{"compound": "La₃Rh₄Ge₄", "space_group": "Immm, No. 71", "method": "r²SCAN", "5d-projected local density of states at the Fermi level per eV per lanthanum atom": 0.49, "4f-projected local density of states at the Fermi level per eV per lanthanum atom": 0.080, "4d-projected local density of states at the Fermi level per eV per rhodium atom": 0.40, "4s-projected local density of states at the Fermi level per eV per germanium atom": 0.027, "4p-projected local density of states at the Fermi level per eV per germanium atom": 0.39}
{"compound": "Ni₁₃Al₂", "space_group": "P1̄, No. 2", "method": "r²SCAN", "3d-projected local density of states at the Fermi level per eV per nickel atom": 1.03, "3p-projected local density of states at the Fermi level per eV per aluminum atom": 0.20}
{"compound": "Sr₂Au₃Al₆", "space_group": "P6̄2m, No. 189", "method": "r²SCAN", "4d-projected local density of states at the Fermi level per eV per strontium atom": 0.34, "5d-projected local density of states at the Fermi level per eV per gold atom": 0.071, "3p-projected local density of states at the Fermi level per eV per aluminum atom": 0.37}
{"compound": "Sc₂SbTe", "space_group": "P4/mmm, No. 123", "method": "r²SCAN+rVV10", "3d-projected local density of states at the Fermi level per eV per scandium atom": 0.80, "5s-projected local density of states at the Fermi level per eV per antimony atom": 0.003, "5p-projected local density of states at the Fermi level per eV per antimony atom": 0.077, "5s-projected local density of states at the Fermi level per eV per tellurium atom": 0.005, "5p-projected local density of states at the Fermi level per eV per tellurium atom": 0.055}
{"compound": "HfFe₄Au", "space_group": "F4̄3m, No. 216", "method": "r²SCAN", "5d-projected local density of states at the Fermi level per eV per hafnium atom": 0.47, "3d-projected local density of states at the Fermi level per eV per iron atom": 0.29, "5d-projected local density of states at the Fermi level per eV per gold atom": 0.063}
{"compound": "La₂Ir₄InAs₃", "space_group": "P4̄m2, No. 115", "method": "r²SCAN", "5d-projected local density of states at the Fermi level per eV per lanthanum atom": 0.60, "4f-projected local density of states at the Fermi level per eV per lanthanum atom": 0.095, "5d-projected local density of states at the Fermi level per eV per iridium atom": 0.44, "5s-projected local density of states at the Fermi level per eV per indium atom": 0.12, "5p-projected local density of states at the Fermi level per eV per indium atom": 0.39, "4s-projected local density of states at the Fermi level per eV per arsenic atom": 0.037}
{"compound": "MgMnRh₂C", "space_group": "P4/mmm, No. 123", "method": "r²SCAN", "3d-projected local density of states at the Fermi level per eV per manganese atom": 0.45, "4d-projected local density of states at the Fermi level per eV per rhodium atom": 0.54, "2p-projected local density of states at the Fermi level per eV per carbon atom": 0.17}
{"compound": "Ti6CuSn2", "space_group": "P-62m", "method": "r²SCAN", "3d-projected local density of states at the Fermi level per eV per titanium atom": 0.80, "3d-projected local density of states at the Fermi level per eV per copper atom": 0.10, "5s-projected local density of states at the Fermi level per eV per tin atom": 0.007, "5p-projected local density of states at the Fermi level per eV per tin atom": 0.14}
{"compound": "ZrPd₆Pt₂", "space_group": "C2/m, No. 12", "method": "r²SCAN", "4d-projected local density of states at the Fermi level per eV per zirconium atom": 0.20, "4d-projected local density of states at the Fermi level per eV per palladium atom": 0.92, "5d-projected local density of states at the Fermi level per eV per platinum atom": 0.91}
{"compound": "MgMn2C", "space_group": "P63/mmc", "method": "r²SCAN", "3d-projected local density of states at the Fermi level per eV per manganese atom": 0.56, "2p-projected local density of states at the Fermi level per eV per carbon atom": 0.069}
{"compound": "Ti₂NiIr₂CuAl₂", "space_group": "P4̄m2, No. 115", "method": "r²SCAN", "3d-projected local density of states at the Fermi level per eV per titanium atom": 0.76, "3d-projected local density of states at the Fermi level per eV per nickel atom": 0.17, "5d-projected local density of states at the Fermi level per eV per iridium atom": 0.24, "3d-projected local density of states at the Fermi level per eV per copper atom": 0.28, "3p-projected local density of states at the Fermi level per eV per aluminum atom": 0.25}
{"compound": "Zr2Be2Cd", "space_group": "Cmmm", "method": "r²SCAN", "4d-projected local density of states at the Fermi level per eV per zirconium atom": 0.80, "4d-projected local density of states at the Fermi level per eV per cadmium atom": 0.018}